Simulation summary

tetragonal rutile SnO2, substitutional scandium impurity at the tin site | DFT-r2SCAN | unpaired electron number in the q = 0 state: 1 | unpaired electron number in the q = -1 state: 0.0
N(CH3)2 transfer from adsorbed Al(N(CH3)2)Cl to the Al/Rh-terminated RhAl(110) surface leaving adsorbed AlCl | RPBE//rev-vdW-DF2 (remark: this method puts whole depositions too far uphill) | reaction energy for separately adsorbed reactants and products: 0.56 eV
isolated Mo adatom on Cu(110) under 3% biaxial compressive strain | transition-state theory on RPBE with r²SCAN+rVV10's prefactor (remark: not checked against measurements; the adatom is metastable, as it's lower once it enters or rearranges the surface; the adatom is partly embedded, or the surface buckles under it; the prefactor is assumed, and may be tenfold off) | site-to-site jump frequency per path along the easiest direction at 25 °C: 2.4e+09 s⁻¹ | site-to-site jump frequency per path along the easiest direction at 100 °C: 1.2e+10 s⁻¹ | site-to-site jump frequency per path along the easiest direction at 250 °C: 7.7e+10 s⁻¹ | site-to-site jump frequency per path along the easiest direction at 400 °C: 2.2e+11 s⁻¹
4H-SiC (space group P63mc), B on C's site, 4H polytype, quasi-cubic (k) C site, neutral, 1 unpaired electron, 1e20 defects/cm³, averaged over directions | r²SCAN + T-matrix and Boltzmann transport (remark: this method missed its lab check; leaves out scattering by the defect's spin or reorientation; rough, as its electronic state depends on the k-points; the force constants are rough) | reduction in lattice thermal conductivity at room temperature: 50 % | increase in thermal resistivity at room temperature: 2.4 m K/kW
WC (tungsten carbide) (space group P-6m2, no. 187), vacancy-assisted copper migration, substitutional on the W site, paired with a W vacancy, chemical potentials limited by the elemental phases or spontaneous vacancy formation, competing compounds neglected | DFT-r2SCAN (remark: this method missed its lab check; diffusion in real samples may be far faster) | W-rich activation energy for diffusion via equilibrium vacancies: 9.11 eV | C-rich activation energy for diffusion via equilibrium vacancies: 8.65 eV
α-quartz SiO2 (space group P3221, no. 154), substitutional carbon impurity at the oxygen site, charge -2, atom: C with 3 Si at 1.75 to 1.78 Å, part of the defect | DFT-r2SCAN | net Bader charge on C in the ground state: -2.73 e
hexagonal GaN, substitutional sodium impurity at the gallium site, charge -1, spin 1/2, about Cs symmetry, nucleus: N with 3 Ga at 1.94 to 1.95 Å and 1 Na at 2.26 Å, with the most spin | r²SCAN on HSE06 geometries (remark: in a test radical the isotropic part was over 25% off the all-electron value) | isotropic hyperfine parameter A_iso of ¹⁴N: 46.8 MHz | b(¹⁴N) in A∥ = a + 2b: 33.3 MHz
indium zinc oxide (amorphous, 1 In per 2 Zn), O atom (bonded to 3 In and 1 Zn; 3.82 Å from the defect) at interstitial H (charge +1; as a hydroxyl; nearest metals Zn at 2.3 Å, Zn at 2.4 Å, In at 2.4 Å, Zn at 2.4 Å and In at 2.8 Å) | HSE06 on r²SCAN geometries (remark: such values missed their lab check; a learned potential made the glass) | ¹⁷O quadrupole coupling constant (C_Q): 1.88 MHz
pair of neutral Sc and Rh atoms in vacuum, lowest-energy electronic solution found, vs. two non-interacting atoms | scalar-relativistic CCSD(T) (remark: not checked against measurements) | pair potential V(r) at r = 0.3 Å: 6530.9 eV | pair potential V(r) at r = 0.35 Å: 4383.3 eV | pair potential V(r) at r = 0.4 Å: 3055.1 eV | pair potential V(r) at r = 0.45 Å: 2200.4 eV | pair potential V(r) at r = 0.5 Å: 1623.1 eV | pair potential V(r) at r = 0.6 Å: 931.8 eV
gaseous WF3⁺, singlet, cation of: tungsten trifluoride | ωB97X-D3(BJ) (remark: a ground state's spin is unsure) | zero-point vibrational energy: 0.165 eV
isolated S atom on a suspended pristine bilayer of hexagonal SiO2, at its deepest site | r²SCAN+rVV10 | distance from the centre plane of the sheet: 0.00 Å | net atomic charge of S from Bader analysis: -0.06 e | magnetic moment in the PAW sphere of S: 1.09 μB | nearest-neighbour S(guest)–O(sheet) separation: 3.03 Å | nearest-neighbour S(guest)–Si(sheet) separation: 3.44 Å | maximal single-atom displacement in the host sheet: 0.04 Å
clean (0001) surface of ruthenium, reaction AlMe3 → AlMe2* + Me* (AlMe3 = trimethylaluminium) at a full inhibitor layer of aniline (bound by aniline → C6H6N* + ½ H2; 1.9 per nm²), 1.57 nm² slab cell, gas phase at 10 Pa | transition-state theory on rev-vdW-DF2//r²SCAN+rVV10 (remark: not checked against measurements; the product can fall back, so it assumes a further step that takes 1 s; with estimated vibrations) | log10 of the net rate per site in s⁻¹ at 150 °C, for this reaction in the absence of competing ones: 2.7 | log10 of the net rate per site in s⁻¹ at 250 °C, for this reaction in the absence of competing ones: -0.6 | log10 of the net rate per site in s⁻¹ at 350 °C, for this reaction in the absence of competing ones: -2.7
indium gallium oxide (amorphous, 1 In per 1 Ga), In atom (bonded to 5 O; to 6 O without the defect; 2.54 Å from the defect) at an O vacancy (charge 0; the missing O was bonded to 3 In and 1 Ga; nearest metals Ga at 1.7 Å, In at 2.0 Å, In at 2.5 Å, In at 2.7 Å and In at 3.2 Å) | HSE06 on r²SCAN geometries (remark: such values missed their lab check, which had only other elements; a learned potential made the glass; it may ionize in a larger cell) | ¹¹⁵In NMR quadrupolar coupling parameter C_Q: -145 MHz
intermetallic Ru2Al3 (space group I4/mmm, no. 139), substitutional copper impurity at the ruthenium site | RPBE (remark: not checked against measurements) | defect formation energy relative to the lowest-energy Cu site at the Ru-rich limit where a native defect becomes spontaneous: 1.56 eV | defect formation energy relative to the lowest-energy Cu site at the Al-rich limit where a native defect becomes spontaneous: 0.00 eV | relative formation energy of Cu (most stable site = 0) at chemical potentials midway between the two limits: 0.00 eV
amorphous SiBCN with 8% H (modelled as Si28B24N54C8H10), reaction B-C + NH3 → B-NH2 + H-C of one molecule with one B-C bond, at one 1.57 Å bond picked as typical, with the attacked B bonded to 2 N and 1 C, and the leaving C to 2 B and 2 Si at angles of 108°, 113° and 114° to the bond | r²SCAN+rVV10 (remark: the glass is a bond-switching model; this glass's gap and easiest reactions may be those of defects) | calculated Γ-point band gap of the cell before the molecule is introduced: 2.25 eV | calculated supercell band gap at Γ with the unreacted molecule nearby: 2.91 eV | calculated band gap Eg at Γ for the transition structure: 2.71 eV | calculated product-state energy gap of the cell at the Gamma point: 2.83 eV
amorphous indium gallium zinc oxide with an atomic ratio of In:Ga:Zn = 2:1:1, O atom (bonded to 3 In and 1 Ga; 3.60 Å from the defect) at interstitial H (charge +1; as a hydroxyl; nearest metals Zn at 2.5 Å, Ga at 2.5 Å, In at 2.6 Å, Ga at 2.7 Å and In at 2.8 Å) | DFT-r2SCAN (remark: such values missed their lab check; a learned potential made the glass) | ¹⁷O quadrupole coupling constant (C_Q): -2.58 MHz | EFG asymmetry parameter η: 0.66
CoSi (cobalt silicide) (space group P213, no. 198), suspended 0.43 nm diameter [100]-oriented nanowire, 6 atoms/cell, cell formula Co3Si3 | DFT-r2SCAN (remark: partly reconstructed from the ideal cut; magnetic here, unlike the bulk, perhaps spuriously; functionals differ widely on its moments) | maximum magnetic moment per atomic site: 1.48 μ_B | min. on-site moment μ_min (negative if antiparallel to μ_max): -1.31 μ_B | signed sum of atomic magnetic moments in the 6-atom cell: 1.49 μ_B
bixbyite In2O3 (space group Ia-3, no. 206), substitutional cobalt impurity at the indium site, charge 0, spin 2, on the In site with 6 O at a mean 2.18 Å, about S6 symmetry, nucleus: In with 6 O at 2.13 to 2.24 Å, 3.81 Å from the atom with the most spin, mean of 6 alike | DFT-HSE06 (remark: the isotropic part lacks core polarization) | ¹¹⁵In isotropic hyperfine constant: -1.84 MHz | b(¹¹⁵In) (A∥ = a + 2b): 0.68 MHz
interstitial hydrogen near the interface between amorphous HfO2 and monolayer WSe2, 0.4 Å into the monolayer WSe2 from interface 1, bonded to 1 O at charge +1, bonded to 1 Hf at charge -1 | HSE06+D3(BJ) (remark: one site in one model; one charge is only metastable; its depth differs with its charge; this method missed its lab check; includes rebonding) | vertical level above valence band of monolayer WSe2 (charge 0 to -1): 1.27 eV | structural relaxation energy after vertical charging, q = 0 to q = -1: 1.41 eV | 1D configuration coordinate offset ΔQ, charge states 0/-1: 5.9 amu^½ Å
amorphous indium gallium zinc oxide with an atomic ratio of In:Ga:Zn = 2:1:2, O atom (bonded to 2 In, 1 Ga and 1 Zn at 1.86 to 2.38 Å), pristine, quenched model 1 | HSE06 on r²SCAN geometries (remark: such values missed their lab check; a learned potential made the glass; the sign means little, as η is near 1) | ¹⁷O quadrupole coupling constant (C_Q): 2.50 MHz
gaseous Ru(acac), name: (acetylacetonato)ruthenium | ωB97X-D3(BJ) (remark: a ground state's spin is unsure) | Hirshfeld charge of the ruthenium atom: 0.27 e | Hirshfeld charge of the acetylacetonate ligand: -0.27 e | Hirshfeld ρs(Ru): 1.00 | Hirshfeld spin population on the acetylacetonato ligand: 0.00
amorphous indium gallium zinc oxide with an atomic ratio of In:Ga:Zn = 1:1:2, In atom (neighbours O at 2.08, 2.09, 2.23 and 2.37 Å; H at 1.73 Å; nearest metal Zn at 2.87 Å; 1.73 Å from the defect) at an O vacancy holding two H (charge 0; as two H on metals; the missing O was bonded to 1 In and 3 Zn; nearest metals Zn at 1.8 Å, In at 2.1 Å, Zn at 2.1 Å, Zn at 2.6 Å and Zn at 3.5 Å) | r²SCAN ΔSCF (remark: not checked against measurements; a learned potential made the glass) | In 3d core-level shift (CLS) from the mean In binding energy in the pristine film: 0.14 eV
indium gallium oxide (amorphous, 3 In per 1 Ga), Ga atom (bonded to 4 O at 1.83 to 1.88 Å) (the lower in coupling of 2 such), pristine, quenched model 2 | DFT-r2SCAN (remark: such values missed their lab check; a learned potential made the glass) | ⁷¹Ga quadrupolar coupling constant C_Q: 6.3 MHz | EFG asymmetry parameter η: 0.87
reaction 3 RhCl(PF3)2(g) + 11/2 SiH3N(CH3)2(g) → Rh3Si4(s) + 6 PF3(g) + 11/2 CH3NCH2(g) + 3/2 SiCl2(g) + 11 H2(g) | rev-vdW-DF2 (remark: this method missed its lab check, putting depositions too far uphill) | ΔEel for the reaction: 1.88 eV | ΔrG at 200 °C, pi = 1 bar for every gas: -9.28 eV | ΔrG at 300 °C, pi = 1 bar for every gas: -11.25 eV | ΔrG at 400 °C, pi = 1 bar for every gas: -13.22 eV
aqueous-phase deprotonation step [Pt(OH)4(H2O)2] → [Pt(OH)5(H2O)]⁻ + H⁺ | r²SCAN-D4/SMD//B3LYP-D4 with 12 explicit outer waters (remark: the same calculation in ωB97M-V/SMD missed its lab check; the method's mean absolute error on like measurements is 2.6 log units) | ionisation constant pKa at 25 °C: 3.7
MoF5I···AlFI2 product complex formed by gas-phase ligand exchange between MoF6 and AlI3, in the singlet electronic state | ωB97X-D3(BJ) | Al–F distance (bond formed in the reaction): 1.77 Å | bond order (Mayer) of the Al–F bond formed on going from reactants to products: 0.66
rutile TiO2 with 2 La for Ti and 1 W for Ti in 8 formula units, lowest arrangement found, stress-free, space group P1, the ideal rutile cell's axes a ≤ b, single domain at 0 K and fixed strain | DFT (LDA) (remark: the same calculation in r2SCAN+rVV10 missed its lab check; the rutile cell is partly reconstructed; undoped rutile TiO2 comes out much too soft) | relative permittivity εr in the b direction from the D–E chord between ±1 MV/cm: 27.9 | induced polarisation along the b axis at 1 MV/cm, in the stiffer sense: 2.37 μC/cm² | dielectric energy density at 1 MV/cm applied in the less easily polarised sense of the b axis: 1.18 J/cm³ | field-induced polarization at 1 MV/cm along b in the softer sense: 2.38 μC/cm² | stored energy density at 1 MV/cm along the b axis for the softer field polarity: 1.19 J/cm³
HfO2/SiO2 (IL)/Si(001), mean line of the regular Si atoms inside the Si in a stack | PBEsol on HSE06 geometries (remark: one small model of the interface; the frozen core made Si's shifts 12% too large in test molecules) | SD of the initial-state Si 2p CLS over atomic sites: 0.07 eV
CO(ads) on Al3Ta(110) with Al termination | RPBE//rev-vdW-DF2 (remark: the same calculation in rev-vdW-DF2 missed its lab check) | adsorption energy (negative values indicate binding): -0.51 eV | formation energy referenced to gas-phase CH4, H2O and H2: 2.21 eV
A15 Mo3Sn (space group Pm-3n), r2SCAN structure | LAK | ρλ at constant λ: 9.84 ×10⁻¹⁶ Ω m²
HfZrO4 (hafnium zirconium oxide) (space group Pc, no. 7), substitutional gallium impurity at the hafnium site next to an interstitial hydrogen atom, polar orthorhombic phase, Hf and Zr in alternate (001) planes, charge 0, C1 symmetry, local vibrational mode: the highest of 2, mainly a stretch of O-H | DFT-r2SCAN | harmonic wavenumber: 3462 cm^-1 | harmonic LVM frequency ω after D-for-H substitution at the defect: 2518 cm^-1 | harmonic wavenumber after ¹⁶O → ¹⁸O isotopic substitution of one oxygen atom 0.98 Å from the defect's hydrogen: 3452 cm^-1
amorphous Al2O3 with 7.2 OH per nm², MoCl5 adsorbed on a full inhibitor layer of bis(dimethylamino)dimethylsilane (bound by SiMe2(NMe2)2 + H* → SiC4H12N* + C2H7N; 1.8 per nm²), 1.11 nm² cell | transition-state theory on rev-vdW-DF2//r²SCAN+rVV10 (remark: not checked against measurements; it binds more strongly between the inhibitors; one patch of a glass that a learned potential made; the slab has a lower form; with estimated vibrations) | Arrhenius activation energy Ea,des for desorption of the intact molecule, T = 400 °C: 0.47 eV | log10(k_des/s⁻¹) for molecular desorption at 250 °C: 12.0 | log10(k_des/s⁻¹) for molecular desorption at 400 °C: 13.0